Computed values

When germanium-site platinum (Pt_{Ge}) in germanium disulphide (GeS₂) (P4₂/nmc) (1 in every 8 substituted) is calculated with TPSS (remark: doubtful), the imaginary refractive index (193 nm) is 1.776.
We ran rev-vdW-DF2 on graphite (carbon) (P6₃/mmc) (remark: doubtful) and found that its imaginary refractive index (193 nm) is 0.460.
When wurtzite GaN (P63mc) is calculated with mBJ (remark: doubtful), the imaginary refractive index (193 nm) is 0.406.
When NaCuTiF6 (P312) is calculated with PBEsol (remark: doubtful: two programs disagree under PBEsol), the imaginary refractive index (193 nm) is 0.786.
We ran PBEsol on ordered Zr₀.₂₅Ti₀.₇₅O₂ (Pm) (remark: doubtful: two programs disagree under PBEsol) and found that its imaginary refractive index (193 nm) is 1.136.
When rock-salt CdTe (Fm-3m) is calculated with PBEsol (remark: doubtful: two programs disagree under PBEsol), the imaginary refractive index (193 nm) is 1.901.
When GaInTe₃ (Cmc2₁) is calculated with rev-vdW-DF2 (remark: doubtful), the imaginary refractive index (193 nm) is 2.186.
We ran r2SCAN on ordered Cd₀.₂Hg₀.₂Mg₀.₃Zn₀.₃Se (Pm) (remark: doubtful) and found that its imaginary refractive index (193 nm) is 1.825.
When Na₃TeF (Pm3̄m) is calculated with r2SCAN (remark: doubtful), the imaginary refractive index (193 nm) is 1.637.
When Ti₂PbSnO₆ (I4mm) is calculated with PBEsol, the imaginary refractive index (193 nm) is 2.070 and the n∞ (orientational average) is 2.632.
When NbTaSr₃O₈ (R3m) is calculated with PBEsol (remark: doubtful: two programs disagree under PBEsol), the imaginary refractive index (193 nm) is 1.077.
We ran r2SCAN on a neutral native rhodium interstitial (Rhᵢ) in RhLiSe₂ (P3̄m1) (cell size N_atoms = 36) (remark: doubtful) and found that its imaginary refractive index (193 nm) is 1.631.